Computed values

* indium(III) phosphide [F-43m], ordered alloy with Al on 1 of 8 In sites, electrically neutral F-43m cell of In7AlP8, shear loading along [11-2] on (111), fully relaxed apart from the imposed shear: r2SCAN distance between the In-P neighbours that the load stretches most (at 0% shear strain) 2.570 Å, distance between the In-P neighbours that the load stretches most (at 1.4% shear strain) 2.571 Å, distance between the In-P neighbours that the load stretches most (at 3.5% shear strain) 2.574 Å, distance between the In-P neighbours that the load stretches most (at 7% shear strain) 2.580 Å, distance between the In-P neighbours that the load stretches most (at 10.5% shear strain) 2.588 Å, distance between the In-P neighbours that the load stretches most (at 14% shear strain) 2.597 Å